DFT results

At the PET-MAD-S 1.6 (machine-learned potential) level, gamma-Si3N4 (space group Fd-3m) shows a ΔE relative to P31c of 159.4 meV atom⁻¹.
According to WC, tritin tetranitride (space group I-43d) (remark: doubtful: it includes the strain energy of another functional's geometry) has a ΔE relative to P31c of -25.54 meV atom⁻¹.
According to PBEsol, γ-trigermanium tetranitride (space group Fd-3m) (remark: doubtful: it includes the strain energy of another functional's geometry) has a ΔE relative to P31c of 60.07 meV atom⁻¹.